Compound & Symmetry & Case & Functional & Remark & Result \\
\hline
PdTe (palladium monotelluride) & R3m & neutral Pd interstitial, 30-atom host supercell, Te-rich regime & PET-OMAD-S (machine-learned potential) & - & formation energy 0.67 eV \\
NaTl$_2$CrCl$_6$ & P$\bar{3}$m1 & (10$\bar{1}$0) facet, 17.9 Å thick & r2SCAN & - & ionization energy 6.60 eV \\
Hf$_3$V$_3$Ag$_4$ & Amm2 & - & r2SCAN & - & density 10.73 g/cm³; mean distance to the nearest neighbour 2.757 Å; lattice constant a 4.608 Å; lattice constant b 4.610 Å; lattice constant c 16.31 Å; mean distance from V to its 8 nearest neighbours 2.769 Å \\
Ti$_4$Cu$_3$Al & P4mm & neutral vacancy on the Cu sublattice (site 3 of 3), 32-site supercell & PBEsol & - & density of states within about 0.4 eV of the Fermi level 0.610 states/eV per atom \\
BiSb$_3$Te$_3$S$_3$ & Pm & - & MS0 & doubtful: it includes the strain energy of another functional's geometry & energy of mixing from BiSb3S6 and BiSb3Te6 in the P21/m structure 29.56 meV/atom \\
Fe$_2$Pt$_3$ & Fdd2 & (100) facet, 9.2 Å thick & mBEEF & doubtful: it includes the strain energy of another functional's geometry & surface energy 1.44 J/m² \\
Ta$_4$WMo$_3$ & Pmmm & neutral vacancy on the Mo sublattice (site 2 of 2), 32-atom supercell, elemental reference states & PET-MAD-S 1.6 (machine-learned potential) & - & formation energy 2.89 eV \\
Zr2FeAl3 & R-3m & Sc substituting for Zr, 1 in 8 & r2SCAN & doubtful & net spin moment of the cell 6.511 μB \\
BaMg$_2$As$_2$ & I4/mmm & neutral vacancy on the As sublattice, 45-atom supercell, elemental reference states & r²SCAN+D3(BJ)-ATM & - & formation energy 3.72 eV \\
Na$_2$MgAlF$_7$ weberite & - & O-for-F substitution (next to 1 Al), 1 of 28 replaced & PBEsol & - & calculated gap between filled and empty levels 0.578 eV \\
Nb$_2$VAu$_2$ & I4/mmm & Ti-for-vanadium substitution, 1 of 5 replaced & PBEsol & - & density of states within about 0.4 eV of the Fermi level 0.742 states/eV per atom \\
Cs$_2$LiBi & Cmcm & neutral Li interstitial, 32-atom supercell, elemental reference states & HSE06 & doubtful: it includes the strain energy of another functional's geometry & formation energy 0.88 eV \\
Ag$_2$TlAsS$_4$ & I222 & (010) facet, 6.8 Å thick & HSE06 & - & ionization energy 5.91 eV \\
MoSeTe & - & As substituting for Te in a sheet, 1 in 12 & r2SCAN & - & lattice constant a 3.418 Å; lattice constant b 5.917 Å; height between the outermost atoms 3.769 Å; mean distance from the doped site to its 3 nearest neighbours 2.562 Å; change in area per atom -0.729 % \\
YScN$_2$ & Cmmm & - & r²SCAN+rVV10 & - & calculated widest gap near the Fermi level 0.407 eV; calculated gap between filled and empty levels 0.407 eV \\
Ba$_4$TeI$_4$ & C2/m & (010) facet, 7.3 Å thick & PBEsol & - & mean distance to the nearest neighbour 3.337 Å; distance between the film's outermost nuclei 5.282 Å; shortest distance between two atoms 3.259 Å \\